DFT results

1. Pd<sub>4</sub>WV (P4/mmm, #123), (101) slab, 10.6 Å thick: DFT-LDA work function φ 4.74 eV
2. Ni<sub>3</sub>MnPd (Imm2, #44): DFT (PBEsol) mean atomic volume 11.7 Å³/atom